| compound | symmetry | method | result |
|---|---|---|---|
| Pr8B7Cl7 | P-1, no. 2 | r²SCAN | elastic constant (C44) 25.2 GPa; elastic constant (C55) 31.4 GPa; elastic constant (C66) 40.1 GPa; elastic constant (C14) 1.2 GPa; elastic constant (C15) -0.4 GPa; elastic constant (C16) 0.0 GPa |
| C10H8Br2CdI2N2 | P21/c, no. 14 | r2SCAN+rVV10 | elastic constant (C11) 20.2 GPa; elastic constant (C12) 7.3 GPa; elastic constant (C13) 8.1 GPa; elastic constant (C22) 27.1 GPa; elastic constant (C23) 15.1 GPa; elastic constant (C33) 12.7 GPa |
| C14H10Li2O6 | P21/c | r2SCAN+rVV10 | elastic constant (C11) 87.8 GPa; elastic constant (C12) 9.7 GPa; elastic constant (C13) 17.6 GPa; elastic constant (C22) 24.4 GPa; elastic constant (C23) 17.3 GPa; elastic constant (C33) 34.1 GPa |
| Au6PdMg2 | C2/m, no. 12 | r²SCAN | elastic constant (C44) 52.7 GPa; elastic constant (C55) 32.9 GPa; elastic constant (C66) 46.3 GPa; elastic constant (C15) -2.0 GPa; elastic constant (C25) 6.1 GPa; elastic constant (C35) 1.1 GPa |